Calculated properties

[HSE06] SiO2 on Si0.75Ge0.25(001) strained to Si, Si dangling bond (backed by two Si and one Ge, a centre of the Pb family) with added O near the interface, 0.9 Å into the Si0.75Ge0.25 from interface 1 (remark: one site in one model; the passivant also bonds to other atoms; its rebonding leaves an atom further out short of a bond): M_tot (spin) for charge state -1 = 0.00 Bohr magnetons, O–Si bond length, the shortest bond of the O atom, in charge state -1 = 1.641 Å, Q(O) from IAO analysis, charge state -1 = -0.89 e
[HSE06] an O vacancy with added F near the interface of Al2O3 on 4H-SiC(0001), 0.8 Å into the amorphous Al2O3 from interface 1, the Si face, (0001), of 4H-SiC against Al2O3 (remark: one site in one model; includes a wider rearrangement of the stack; not checked against measurements): reaction energy of defect passivation against molecular F2, with the Fermi level half the band gap above the 4H-SiC valence band edge (positive if endothermic, negative if exothermic) = -5.39 eV, passivation energy ΔE_pass with HF as precursor and 1/2 H2 as by-product (negative = exothermic), EF at midgap of 4H-SiC = -2.48 eV
[HSE06] interstitial O near the interface of amorphous HfO2 on amorphous InGa3Zn2O8, 0.7 Å into the amorphous HfO2 from interface 1, bonded to 2 O at charge +2, bonded to 2 Hf + 2 Zn at charge -2 (remark: one site in one model; a metastable level; includes a wider rearrangement of the stack; not converged with the cell's size; this method missed its lab check; includes rebonding): ΔQ (0/-1) = 17.1 amu^½ Å
[HSE06 ΔSCF] SiO2 on GaN(1-100), Si atom (bonded to 1 H at 1.44 Å and 3 O at 1.58 to 1.63 Å; bonded to the added H; 1.9 Å into the amorphous SiO2 from the interface) at an N vacancy with added 2 H (charge +1; 0.3 Å into the amorphous SiO2 from the interface) in a stack (remark: atoms' shifts narrowly missed their lab check; one small model of the interface; atoms move off their sites; a lower structure may be missing; the frozen core made Si's shifts 12% too large in test molecules): Si 2p BE shift (reference: mean peak position inside the amorphous SiO2, defect absent) = -0.17 eV
[r2SCAN with HSE06 band edges] tetragonal lead titanate, Ca-for-Ti substitution, μi = μi(pure element) for every species (remark: not converged with the cell's size; not checked against measurements): defect formation energy E^f for a mid-gap Fermi level = 2.54 eV, ground-state defect charge for EF − EV = Eg/2 = -2 e
[ωB97M-V/SMD//B3LYP-D4] transition state in the aqueous oxidation of the Si-Si bond of SiH(SiH3)2-SiH3 (a cluster model of silicon) by H2O2 with HCl, 3 further explicit waters, etchant at 1 mol/L, its parts already together, one-step oxidation; at this point: 2 Si-O bonds form, Si-Si breaks, O-O breaks and 2 H transfers: Wiberg bond order between the central Si and the leaving Si = 0.72, IAO charge on the central Si atom = -0.02 e, IAO charge on the leaving Si = 0.65 e, Si-O Wiberg bond order (forming bond) = 0.16
[rev-vdW-DF2//r2SCAN+rVV10] HCOOH on a fluorinated rutile SnO2(110) slab with 4.7 terminal and 4.7 bridging F per square nanometre, coverage 0.78 × 10¹⁴ cm⁻², molecular state (remark: not checked against measurements; depends on the slab's thickness): Ead (negative values indicate attraction to the surface) = -0.54 eV
[harmonic transition-state theory on RPBE//rev-vdW-DF2] the reaction Mo(PF3)4* → Mo(PF3)3* + PF3* on Mo/Si-terminated tetragonal MoSi2(110) (remark: a ligand is bound by another atom than usual; an earlier saddle may be higher; no saddle was found on the path): common logarithm of the rate constant of the back reaction in s⁻¹ per site, at 300 °C and unit coverages = -3.4
[HSE06] zinc-blende GaAs (space group F-43m), Cr on Ga's site, charge 0, spin 3/2, about C3v symmetry, nucleus: Cr with 4 As at 2.46 to 2.47 Å, part of the defect and with the most spin (remark: transition-metal guests' couplings missed their lab check; the orbital term is left out, and may be large): isotropic ⁵³Cr hyperfine coupling constant = 13.1 MHz, anisotropic hyperfine constant b of ⁵³Cr (A∥ = a + 2b) = -4.09 MHz
[optB88-vdW//rev-vdW-DF2] O2* dissociation to 2 O* on Rh(111) + 2.5 Me-amd/nm², 1.57 nm² cell, Me-amd: N,N'-dimethylacetamidinate (remark: the same calculation in rev-vdW-DF2 missed its lab check on clean surfaces' barriers): forward activation barrier from the adsorbed reactant = 0.06 eV, reverse activation energy relative to the separately adsorbed products = 2.57 eV
[RPBE] N diffusion along the coincidence interface of Cu(111) with Ta-terminated WC-type TaN(0001), matched at 4:3 surface cells, rotated by 30°, TaN strained by -0.6% and -0.6% (remark: the same calculation in r2SCAN missed its lab check; an idealized interface): segregation energy, E_seg, with respect to the most stable bulk site in Cu (negative for attraction) = -2.75 eV
[ωB97M-V/SMD//B3LYP-D4] the second transition state in the aqueous oxidation of the Ge-H bond of Ge(GeH3)F2-H (a cluster model of germanium) by peracetic acid, 3 further explicit waters, etchant at 1 mol/L, multistep oxidation; at this point: H-O forms, Ge-H breaks, O-O breaks and H transfer (remark: probably too high, as this functional overestimates saddles with a long O-O bond): Wiberg bond order (WBO) of the germanium–hydrogen bond to the leaving group = 0.58, IAO charge on the central Ge atom = 1.20 e, IAO charge on the leaving H = -0.06 e
[r2SCAN] gallium antimonide (space group No. 216), Fe_Ga at the Ga core of the 90° Shockley partial dislocation, Burgers vector 1/6⟨112⟩, line along ⟨110⟩, glide plane (111), core structure: glide set, with the double-period reconstruction, one defect per 17.3 Å of line (remark: this method missed its lab check in Si): dislocation binding energy of the defect with charge 0, positive if attractive = 0.16 eV
[harmonic transition-state theory on optB88-vdW//rev-vdW-DF2] reaction CoCp(CO)2* → Co(cyclo[CCHCHCHCH])(CO)2* + H* on Si-terminated CoSi2(111) precovered with 3.4 (Cp) per nm², 1.49 nm² of surface per periodic cell (remark: the same calculation in rev-vdW-DF2 missed its lab check on clean surfaces' barriers; the barrier may be far too high, as the path may not begin at the reactant's lowest pose; the surface itself rearranges; the layer rearranges into a higher form than its reference, and a lower one may exist; the search may have missed a lower arrangement of the layer; may be too fast, as any rise to the separated fragments isn't counted): log10 kf(200 °C) in s⁻¹ = -10.0, log10 kf(300 °C) in s⁻¹ = -6.6, log10 kf(400 °C) in s⁻¹ = -4.2, log10 of the reactive uptake coefficient at 300 °C, excluding site blocking by the layer = -16.8
[r2SCAN with HSE06 band edges] zinc-blende ZnSe (space group F-43m), Rh on Zn's site, with the pure elements as reservoirs (remark: not checked against measurements): defect formation energy E^f for a mid-gap Fermi level = 2.43 eV, ground-state defect charge for EF − EV = Eg/2 = 0.00 e
[r2SCAN+rVV10 with HSE06 band edges] rock-salt lead sulfide, Au interstitial, dopant-favourable growth limit, μ_Au − μ_Au(elemental) = 0 eV (remark: a lower state may be missing; not checked against measurements): ΔEf(q = +1) with the Fermi energy at the VBM = 1.15 eV, ΔEf(q = -1) with the Fermi energy at the VBM = 3.11 eV, defect formation energy E^f for a mid-gap Fermi level = 1.55 eV
[LAK on r2SCAN geometries] amorphous indium-zinc oxide (2:1 In:Zn), O atom (bonded to 2 In and 1 Zn; 2.95 Å from the defect) at interstitial H (charge -1; as H on metal; nearest metals In at 1.8 Å, In at 1.9 Å, Zn at 2.6 Å, In at 3.2 Å and Zn at 3.5 Å) (remark: such values missed their lab check; a learned potential made the glass; usually not the lowest form at this charge): C_Q(¹⁷O) = 3.30 MHz
[r2SCAN] molybdenum (space group No. 229), ordered alloy with Ni substituting for 1 of 16 Mo atoms, Mo15Ni (Pm-3m), neutral cell (remark: good to about 1 Å³): volume difference from the pure host crystal per nickel atom = -4.1 Å³
[transition-state theory on rev-vdW-DF2] Ga adatom on bare RuAl(110) (remark: the same calculation in r2SCAN+rVV10 missed its lab check on barriers): k_hop per path along the easiest direction (T = 25 °C) = 18000 s⁻¹, k_hop per path along the easiest direction (T = 100 °C) = 950000 s⁻¹, k_hop per path along the easiest direction (T = 250 °C) = 9e+07 s⁻¹, k_hop per path along the easiest direction (T = 400 °C) = 1.1e+09 s⁻¹
[harmonic transition-state theory on RPBE//rev-vdW-DF2] NH3(ads) → NH2(ads) + H(ads) on Ru(0001) at a CO precoverage of 9.8 nm⁻², 1.02 nm² of surface per periodic cell: log10 kf(200 °C) in s⁻¹ = -3.8, log10 kf(300 °C) in s⁻¹ = -0.8, log10 kf(400 °C) in s⁻¹ = 1.3, common logarithm of the rate constant of the back reaction in s⁻¹ per site, at 300 °C and unit coverages = 3.1
[r2SCAN ΔSCF on r2SCAN+rVV10 geometries] clean (10-10)-oriented GaN surface, Cl atom (in Cl4Si2; bonded to Si; one of 2 alike) of reacted Si2Cl6 (split into Cl4Si2 (on Ga and N) and 2 × Cl (on Ga)), areal coverage of 1.01 per square nanometer (remark: its lab check passed, but had no case like this; other products may be lower): Cl 2p3/2 BE (vs. E_vac of the adsorbate-free surface, one-point calibration to experiment) = 205.02 eV
[HISS] O-decorated As vacancy near the Al2O3 interface on the As-terminated GaAs(001) surface, 0.7 Å inside the GaAs from interface 1, where its top As-terminated (001) surface meets Al2O3 (remark: one site in one model; shallow levels aren't counted): most stable defect charge state with the Fermi energy at the valence-band maximum of GaAs = 1 e, q(EF = E_CBM), GaAs = -1 e
[r2SCAN+rVV10] one In atom on free-standing pristine graphene, at 4% biaxial tension (remark: this method missed its lab check): binding energy at the most stable site, relative to the free atom (positive = bound) = 1.30 eV, saddle-point energy for passing through, measured from the free-atom limit = 9.15 eV, formation energy at the most stable site, referenced to bulk In = 1.34 eV, transition-state energy for passing through the sheet, relative to bulk In = 11.79 eV
[HSE06 on r2SCAN geometries] Tl-doped 3C-SiC (F-43m) with 6.25% of the C sites substituted (3.0×10²¹ cm⁻³), neutral dopants on a regular lattice, r2SCAN cell of the dopant-free crystal, SOC off (remark: not checked against measurements; the valence band edge is ill-defined): computed ε̄ − EV of the second-lowest in-gap impurity band = 1.77 eV, computed lower edge of the second-lowest in-gap impurity band relative to the valence band maximum = 1.33 eV, computed top of the next-to-lowest impurity band within the gap, referenced to the VBM = 2.29 eV, fractional occupancy of the second-lowest impurity band within the band gap = 75 %, share on Tl of the second-lowest impurity band in the gap = 31 %, Tl neighbor projection of the second-lowest in-gap impurity band = 25 %